{"formula": "hafnium tantalum molybdenum carbide (Hf2Ta3Mo3C8)", "sg": "P1", "xc": "DFT (r2SCAN)", "lattice parameter a [angstrom]": 3.143, "cell length b [angstrom]": 7.122, "unit cell dimension c [angstrom]": 8.354}
{"formula": "Li5NbO5", "sg": "C2/c", "case": "neutral Li-on-Nb antisite, 44-atom cell", "xc": "DD-RSH-CAM", "remark": "doubtful", "computed width of the largest electronic gap close to EF [eV]": 3.947}
{"formula": "Sn3GeSe4", "sg": "P2/c", "xc": "MACE-MPA-0 (machine-learned potential)", "heat of formation [eV per atom]": -0.37}
{"formula": "Ti-Ta-Co compound Ti5TaCo6", "case": "(010)-cut slab, about 12 Å thick ({110} on the underlying cubic axes)", "xc": "DFT (PBEsol)", "computed bandgap energy [eV]": 0.00}